First-principles data

polar orthorhombic (Pca21) ZrO2 with Y on 3.12% of the cation sites and H on 1.56% of the anion sites, stress-free, one quasi-random Zr31YO63H cell, single domain, axis 1 the long one and 3 along the polarization as counted from fluorite
functional: DFT-LDA
remark: not checked against measurements
C11: 395 GPa
C22: 389 GPa
C33: 370 GPa
C23: 132 GPa
C13: 128 GPa
C12: 164 GPa

polar o-phase Hf0.5Zr0.5O2 (Pca21, No. 29) with anion-site fractions of 3.12% N and 3.12% F, zero stress, single Hf16Zr16O60N2F2 SQS, single domain, axis 1 ∥ long axis, axis 3 ∥ P (fluorite reference)
functional: HSE
remark: not checked against measurements
C11: 370 GPa
C22: 412 GPa
C33: 413 GPa
C23: 135 GPa
C13: 105 GPa
C12: 140 GPa

wurtzite GaN alloyed with Be and Ge at 12.5% and 12.5% of the cation sites, respectively, cell and ions relaxed to zero stress, one Ga36Be6Ge6N48 SQS cell, single ferroelectric domain
functional: HSE
remark: not checked against measurements
C11: 371 GPa
C12: 127 GPa
C13: 93 GPa
C33: 391 GPa
C44: 104 GPa

polar o-Hf0.5Zr0.5O2 co-doped on the cation sublattice with Ba (3.12%) and Ta (6.25%), zero stress, single Zr15Hf14Ta2BaO64 SQS, single domain, axis 1 ∥ long axis, axis 3 ∥ P (fluorite reference)
functional: r²SCAN
remark: not checked against measurements
C11: 332 GPa
C22: 377 GPa
C33: 361 GPa
C23: 126 GPa
C13: 96 GPa
C12: 131 GPa

wurtzite GaN alloyed with Zn and Ge at 12.5% and 12.5% of the cation sites, respectively, cell and ions relaxed to zero stress, one Ga36Zn6Ge6N48 SQS cell, single ferroelectric domain
functional: DFT-LDA
remark: not checked against measurements
C11: 350 GPa
C12: 135 GPa
C13: 100 GPa
C33: 389 GPa
C44: 90 GPa